Simulation summary

DFT (r2SCAN) run on defect chalcopyrite CdGa2Te4 (I-4), on the lattice of MgGa2Te4 finished: mean distance to the nearest neighbour = 2.666 Å, mean distance from the Cd site to its 4 nearest neighbours = 2.838 Å